With PET-OMat-S (machine-learned potential), we obtain for MgZnSe2 in P3m1 a bulk modulus of 49 GPa.
With PET-OMat-S (machine-learned potential), we obtain for In2AlSb3 in I-4m2 a bulk modulus of 40 GPa.
With RPBE, we obtain for AlSb a bulk modulus of 48 GPa. Measurements on it find a bulk modulus of 56 GPa.
Calculations on SnS₂ in I4̄2d with PBE+D3 yield a bulk modulus of 20 GPa. In the lab, SnS2 (berndtite, P-3m1) shows a bulk modulus of 29 GPa (single crystal, isothermal, linear P-V fit to 5 GPa, static compression).